Simulation summary

According to AM05, NiPt3 in P4/mmm (+0.8% strain applied along the [001] axis) has a near-Fermi-level density of states (DOS, window half-width ≈ 0.2 eV) of 1.571 states/eV per atom, a mean magnitude of the group velocity on the Fermi surface of 3.174 10⁵ m/s, a spin polarisation of the electronic states near the Fermi level of -23.66 % and a largest atomic spin magnetic moment of 0.742 μ_B.

According to rev-vdW-DF2, AsCoO4 in Pnc2 has a K_0 of 222 GPa.

At the rMGGAC level, Cl6HgNa2Sn in R3 shows a calculated smallest direct gap of 2.536 eV.

According to rev-vdW-DF2, NTe in Cmcm has a volume per atom of 18.9 Å^3/atom.

According to PET-OMat-S (machine-learned potential), NbSbZr2 in P4/mmm has an isotropic shear modulus μ (Hill approximation) of 47.50 GPa, a polycrystalline Young's modulus (Hill) of 125.2 GPa, an elastic constant C11 of 175.5 GPa, an elastic constant C12 of 97.49 GPa, an elastic constant C13 of 74.04 GPa and an elastic constant C33 of 192.6 GPa.

At the DFT (r2SCAN) level, Al3InN4 in R3m shows an elastic constant C33 of 426.5 GPa, an elastic constant C44 of 80.91 GPa, a Poisson's ratio (Voigt–Reuss–Hill average) of 0.273, an estimated Vickers hardness (empirical correlation) of 15.19 GPa, a polycrystalline longitudinal elastic wave velocity v_l of 8.464 km s⁻¹ and a polycrystalline transverse sound velocity of 4.732 km s⁻¹.

According to DFT (r2SCAN), AlIn4P3Sb2 in Imm2 has a ρ_calc of 4.862 g/cm^3, a mean distance to the closest neighbouring atom of 2.603 Å, an a-axis length of 4.288 Å, a b of 4.317 Å, a unit-cell parameter c of 30.35 Å and an average distance from the P site to its 4 nearest neighbors of 2.566 Å.

At the DFT (r2SCAN) level, Cl6CuNa2Sn in R3 (at 0.5 GPa) shows a volume strain ε_V of -1.401 %.

At the DFT (r2SCAN) level, Ba2LaTaO6 in P21/c (+2.4% biaxial strain in the (010) plane) shows a calculated energy band gap of 4.04 eV.

At the hybrid DFT (HSE06) level, Pd4In3Sn2 in C2/m shows a heat of formation of -0.53 eV/atom.

According to DD-r2SCANH, GaAl3P2Sb2 in Cm (+3% biaxial strain in the (001) plane) has a calculated energy band gap of 0.83 eV.

According to PET-OMAD-S+D3(BJ) (machine-learned potential), Sn3P4 in P-43m (-0.8% biaxial strain in the (111) plane) has an E_strained − E_unstrained of 0.951 meV/atom and a mean in-plane stress (negative in compression) of -0.832 GPa.